First-principles data

| Compound | Space group | Case | Functional | Remark | Result |
|---|---|---|---|---|---|
| B2 HfRu | - | (110)-oriented surface, 6.8 Å slab | r2SCAN meta-GGA | - | electronic density of states near the Fermi level (within about 0.2 eV) 0.578 states/eV per atom |
| NiSi2 (nickel disilicide) | Fm-3m, no. 225 | (110)-oriented surface, 5.8 Å slab | DFT-LDA | doubtful | electronic density of states near the Fermi level (within about 0.2 eV) 0.509 states/eV per atom |
| WCo | P-6m2, no. 187 | - | r2SCAN meta-GGA | - | electronic density of states near the Fermi level (within about 0.2 eV) 0.885 states/eV per atom; spin polarization near the Fermi level -19.71 %; largest atomic spin magnetic moment 1.061 Bohr magnetons |
| face-centered cubic silver | - | (001)-oriented surface, 10.1 Å slab | r2SCAN meta-GGA | - | electronic density of states near the Fermi level (within about 0.2 eV) 0.245 states/eV per atom |
| SnPb2CGe2 | I-4m2 | - | rev-vdW-DF2 | - | electronic density of states near the Fermi level (within about 0.2 eV) 0.273 states/eV per atom |
| HfZr2N3 | Immm | (010) surface, 9.1 Å film | DFT-LDA | - | electronic density of states near the Fermi level (within about 0.2 eV) 0.425 states/eV per atom |
| TiMoN | I4_1md, no. 109 | - | DFT (PBEsol) | - | electronic density of states near the Fermi level (within about 0.2 eV) 0.811 states/eV per atom |
| MgCd | Pmma, no. 51 | (110)-oriented surface, 8.2 Å slab | r2SCAN meta-GGA | - | electronic density of states near the Fermi level (within about 0.2 eV) 0.343 states/eV per atom |
| RuIrGe2 | Pmn21 | (010) surface, 5.9 Å film | DFT (PBE) | - | electronic density of states near the Fermi level (within about 0.2 eV) 1.213 states/eV per atom |
| TiSbSe2Te2 | Pm, no. 6 | isolated sheet, 2 monolayers | LDA+SOC | - | electronic density of states near the Fermi level (within about 0.2 eV) 0.364 states/eV per atom |
| TaIrSi | Pnma, no. 62 | (010)-oriented surface, 3.8 Å slab | r2SCAN meta-GGA | - | electronic density of states near the Fermi level (within about 0.2 eV) 0.733 states/eV per atom |
| Hf2Pd | I4/mmm | (110) surface, 9.2 Å film | r2SCAN meta-GGA | - | electronic density of states near the Fermi level (within about 0.2 eV) 0.706 states/eV per atom |
| Pt2NiTe3 | C2/m | (001) surface, 7.6 Å film | DFT (PBEsol) | - | electronic density of states near the Fermi level (within about 0.2 eV) 0.378 states/eV per atom |
| Ti2Mo2CN | I-4m2, no. 119 | (100)-oriented surface, 8.5 Å slab | RPBE | - | electronic density of states near the Fermi level (within about 0.2 eV) 0.747 states/eV per atom |
| Rh (rhodium metal) | Fm-3m, no. 225 | - | revPBE | - | electronic density of states near the Fermi level (within about 0.2 eV) 1.274 states/eV per atom; average vF 6.202 10⁵ m/s |
| LiHg3 | P6_3/mmc, no. 194 | (0001)-oriented surface, 4.8 Å slab | r2SCAN meta-GGA | doubtful | electronic density of states near the Fermi level (within about 0.2 eV) 0.506 states/eV per atom |